LAK + Boltzmann transport with a constant relaxation time run on LaIrGe3 (I4mm), r2SCAN structure (remark: the same calculation in r2SCAN missed its lab check on Hall coefficients for a constant mean free path) finished: 295 K ordinary Hall coeff. (low field, B along a, − for electrons, + for holes) = 3.46 ×10⁻¹⁰ m³/C, normal Hall coefficient at 295 K in a weak magnetic field parallel to c (negative for n-type conduction) = 3.58 ×10⁻¹⁰ m³/C, ordinary Hall effect (OHE) coefficient averaged over orientations at 295 K (weak field, negative for electrons) = 3.50 ×10⁻¹⁰ m³/C
r²SCAN run on amorphous 1:1:4 indium-gallium-zinc oxide, O atom (bonded to 1 Ga and 3 Zn; 2.81 Å from the defect) at interstitial H (charge -1; as H on metal; nearest metals Ga at 1.5 Å, Ga at 2.3 Å, Zn at 2.5 Å, Zn at 3.0 Å and Ga at 3.1 Å) (remark: not checked against measurements; a learned potential made the glass; usually not the lowest form at this charge; without the cell's charged background, about 0.2 eV higher per unit of positive charge; with the core hole its sign may differ) finished: initial-state O 1s core-level shift (CLS) from the mean O binding energy in the defect-free film = 0.11 eV, O 1s binding energy shift without final-state effects, relative to the same atom in the absence of the defect = -0.18 eV
HSE06 run on interstitial O in a non-crystalline In-Ga-Zn mixed oxide (In:Ga:Zn = 5:1:6 by moles of metal), at a site where it rests at charge 0 as a peroxide ion, with O bonded to In at 2.17 Å, Zn at 2.21 Å, In at 2.55 Å, and O bonded to In at 2.13 Å, In at 2.38 Å, In at 2.41 Å (remark: a learned potential made the glass; not checked against measurements, and a related check on crystals missed; a single hole may be bound too weakly; one site in one model) finished: effective U parameter (correlation energy) = -0.80 eV
r2SCAN+rVV10//rev-vdW-DF2 run on SiH₂N(CH₃)₂* → N(CH₃)₂* + SiH₂* on Ni/Si-terminated NiSi(111) (remark: the same calculation in rev-vdW-DF2 missed its lab check) finished: activation energy (Ea) relative to the adsorbed reactant state = 0.67 eV
HSE06 on r2SCAN geometries run on amorphous InGaZnO4 of low density (5.53 g/cm³), O atom (bonded to 2 In and 2 Ga; 2.75 Å from the defect) at an O vacancy holding one H (charge -1; as H on metal; the missing O was bonded to 1 In and 2 Ga; nearest metals Ga at 1.6 Å, In at 2.1 Å, Ga at 2.5 Å, Zn at 3.4 Å and In at 3.5 Å) (remark: such values missed their lab check; a learned potential made the glass; metals trap two of the electrons, and in HSE06 such forms are almost never as stable as charge +1; includes a lasting rearrangement of the glass) finished: C_Q(¹⁷O) = 2.45 MHz
r2SCAN+rVV10 run on Li and Si co-doped wurtzite GaN (2.08% and 4.17% of cation sites, respectively), fully relaxed, single Ga₄₅Si₂LiN₄₈ SQS finished: average Born effective charge of N perpendicular to the c axis = -2.62 e, mean Z*33 of N (3 ∥ c) = -2.75 e
RPBE//r2SCAN+rVV10 run on otherwise H-terminated Si(001)-(2×1) with rebonded SB steps, reaction NH3(g) → NH2* + H* (dissociative adsorption) at the two atoms of the upper terrace's last dimer (bare Si and bare Si), 4.73 nm² simulation cell (remark: r2SCAN+rVV10 missed its lab check on barriers) finished: activation energy from the adsorbed state = 0.71 eV, transition-state energy relative to the separated reactants = -0.13 eV, reverse barrier height Eb,rev = 1.69 eV
HSE06 run on α-quartz SiO₂, Au-on-Si substitution, charge 0, spin 1/2, about C1 symmetry, nucleus: O with 1 Si at 1.65 Å and 1 Au at 1.89 Å, 3.69 Å from the atom with the most spin finished: ¹⁷O isotropic hyperfine coupling constant = -11.5 MHz, axial component of the ¹⁷O hyperfine tensor, (A∥ − A_iso)/2 = -53.8 MHz, N↑ − N↓ in the atom's Voronoi cell = 0.302 electrons, spin-up minus spin-down s occupation in the atom's PAW sphere = 0.004 electrons, Np↑ − Np↓ in the atom's PAW sphere = 0.260 electrons